{"compound": "Au5AgGa", "space_group": "P4/mmm", "system": "neutral point defect Ga_Ag, simulation box of 28 atoms", "method": "r²SCAN", "mean density of states in a window of roughly ±0.4 eV centred on E_F [states/eV per atom]": 0.287}
{"compound": "In2S5", "space_group": "Cc", "system": "neutral point defect S_i, simulation box of 28 atoms", "method": "AM05", "computed largest spacing between adjacent energy levels near the Fermi level [eV]": 0.964, "computed energy gap between occupied and unoccupied states [eV]": 0.964}